First-principles data

Formula  Symmetry  Functional  K<sub>0</sub> [GPa]
Ca<sub>3</sub>Al<sub>2</sub>O<sub>6</sub>  I4/mmm, #139  r2SCAN+rVV10  153